DFT results

rhombohedral GaAl6N7 (#160), (0001)-plane biaxial strain: +3% | PBEsol | strain component in the direction normal to (0001): -1.108 %
Rb2SnF6 (P-3m1) | CHGNet 0.3.0 (machine-learned potential) | VRH shear modulus G: 8.32 GPa | E_VRH: 21.74 GPa | elastic stiffness coefficient c11: 33.85 GPa | elastic stiffness coefficient c12: 15.55 GPa | elastic stiffness coefficient c13: 12.00 GPa | elastic stiffness coefficient c33: 24.49 GPa
smithsonite (ZnCO3) (R-3c), at 20 GPa | PBE | theoretical E_g (direct): 4.781 eV
1T-tin diselenide (#164) | PBE0@PBE | theoretical VBM–CBM gap: 1.54 eV [observed: band gap 1.0 eV]